DFT results

the gas-phase abstraction Nb((CH3)3CN)(N(CH3)2)3 + OH → Nb(CH3C(CH2)(CH3)N)(N(CH3)2)3 + H2O was studied in ωB97X-D3(BJ), where its S(TS) − S(separated reactants) at 298 K and 1 bar on the doublet spin surface equals -142.6 J/(mol K) and its ZPE correction to the doublet barrier height measured from the isolated reactants equals -4.0 kJ/mol.
Within ωB97X-D3(BJ), the gas-phase abstraction Co(EtCp)2 + OH → Co(cyclo[C(CHCH3)CHCHCHCH])(EtCp) + H2O is found to have an activation entropy ΔS‡ at 298 K and 1 bar (triplet pathway, relative to isolated reactants) of -131.2 J/(mol K) and a zero-point vibrational energy (ZPVE) contribution to the enthalpy of activation from the isolated reactants on the triplet surface of -5.2 kJ/mol.